{"formula": "Ge3 O16 Sn1 W4", "sg": "R3", "xc": "DFT-r2SCAN", "V/N [A^3/atom]": 16.3}
{"formula": "Sr2CaHgMo4O16", "sg": "P-4", "xc": "r²SCAN+rVV10", "D_calc [g/cc]": 5.38, "formation energy ΔEcp relative to the most competing phases [meV/atom]": 15, "cohesive energy [eV/atom]": 5.65}
{"formula": "Cd5 Ti2 V5 W2", "sg": "P4/mmm", "xc": "DFT-r2SCAN", "modulus of rigidity (G) [GPa]": 13, "tensile modulus [GPa]": 37}
{"formula": "As5 Ni3", "sg": "Cmc21", "xc": "DFT-r2SCAN", "formation energy from the elements [eV/atom]": -0.27}
{"formula": "Cu7Se4", "sg": "P-3m1", "xc": "DFT-HSE06", "theoretical bandgap energy [eV]": 0.00}
{"formula": "Au1 Pt3", "sg": "P-3m1", "xc": "DFT-r2SCAN", "D_calc [g/cc]": 20.52, "formation energy ΔEcp relative to the most competing phases [meV/atom]": 31, "cohesive energy [eV/atom]": 5.06, "total density of states (TDOS) at EF [per eV per atom]": 1.21}
{"formula": "Cs1 S4 V14", "sg": "P4/mmm", "xc": "DFT-PBEsol", "area-weighted mean surface energy from the Wulff construction [J m⁻²]": 0.61, "proportion of the equilibrium particle surface occupied by the dominant facet type [%]": 73, "flatness of the Wulff construction": 5.16, "elongation of the Wulff shape": 1, "Wulff crystal sphericity": 0.60, "energy of formation of a 5 nm nanocrystal [eV/atom]": -0.381}
{"formula": "Ge6 Pd1 Y2", "sg": "C2/m", "xc": "DFT-r2SCAN", "formation energy from the elements [eV/atom]": -0.62}
{"formula": "HfTa4C5", "sg": "I4/m", "xc": "DFT-r2SCAN", "D_calc [g/cc]": 14.10, "formation energy ΔEcp relative to the most competing phases [meV/atom]": 3, "cohesive energy [eV/atom]": 8.41, "total density of states (TDOS) at EF [per eV per atom]": 0.28}
{"formula": "Ag1 Br8 C4 Hf8", "sg": "P-3m1", "xc": "DFT-PBEsol", "D_calc [g/cc]": 8.84, "formation energy ΔEcp relative to the most competing phases [meV/atom]": 116, "total density of states (TDOS) at EF [per eV per atom]": 0.40}
{"formula": "Ca3 Se5 Sn2", "sg": "I4/mmm", "xc": "r²SCAN+rVV10", "V/N [A^3/atom]": 26.4}
{"formula": "Pt3Tl", "sg": "P63/mmc", "xc": "DFT-r2SCAN", "formation energy from the elements [eV/atom]": -0.01}
{"formula": "B1 Co1 Mo1", "sg": "Pnma", "xc": "DFT-r2SCAN", "total magnetic moment per atom [Bohr magnetons per atom]": 0.00}
{"formula": "Au2 Bi1 Sb1 Sr1", "sg": "P21/m", "xc": "r²SCAN+rVV10", "V/N [A^3/atom]": 26.3}
{"formula": "N2 Sr1 Zr1", "sg": "R-3m", "xc": "the study of doping limits (r²SCAN, against HSE06's band edges)", "p-type Fermi-level pinning energy above the valence-band maximum [eV]": 0.66, "n-type doping limit below the CBM [eV]": -1.20}
{"formula": "Cs24 Po1 Se36 Th11", "sg": "Cm", "xc": "HSEsol", "theoretical bandgap energy [eV]": 2.66}
{"formula": "LiSr3AlSb2Se2", "sg": "P21/c", "xc": "DFT-r2SCAN", "formation energy from the elements [eV/atom]": -1.51}
{"formula": "Er1 K1 O6 Si2", "sg": "C2/c", "case": "H_i", "xc": "the study of a defect (r²SCAN, against HSE06's band edges)", "E_f(defect) at EF = (EV + EC)/2 for the most favorable chemical potentials [eV]": 1.29}
{"formula": "Zr3Ni2CuSn3", "sg": "Imm2", "xc": "RPBE", "remark": "−0.42 eV and −0.45 eV on other faces", "RPBE-calculated hydrogen adsorption energy ΔE_H* [eV]": -0.90}
{"formula": "(121)-oriented B4 Ni3 surface", "sg": "Immm", "case": "spin-paired calculation", "xc": "DFT-PBEsol", "E_vac − EF [eV]": 5.34}
{"formula": "(110)-oriented F1 Na3 Se1 surface", "sg": "P4/mbm", "xc": "DFT-r2SCAN", "surface energy γ [J m⁻²]": 0.43}
{"formula": "Al3 Ge1 S1 Se1", "sg": "P3m1", "xc": "DFT-r2SCAN", "formation energy from the elements [eV/atom]": -0.52}
{"formula": "As2 Ca3 Ga2 Te2", "sg": "R-3m", "xc": "r²SCAN+rVV10", "D_calc [g/cc]": 4.63, "formation energy ΔEcp relative to the most competing phases [meV/atom]": 62, "cohesive energy [eV/atom]": 3.87}
{"formula": "Mg22 O27 Ti6", "sg": "Cmmm", "case": "V_Ti⁰", "xc": "DFT-r2SCAN", "vacancy-induced change in total magnetic moment [μ_B]": 2.03}